Calculations on NaCeAgS3 (P21/m) with r²SCAN yield an electrons per atom (filled shells, Ag 4d) of 9.8, a band centre from the valence band top (filled shells, Ag 4d) of -3.17 eV, an electrons per atom (filled shells, Ce 5d) of 2.1, an electrons per atom (filled shells, Ce 4f) of 1.0, a band centre from the valence band top (filled shells, Ce 4f) of -0.99 eV and an electrons per atom (filled shells, S 3p) of 4.7.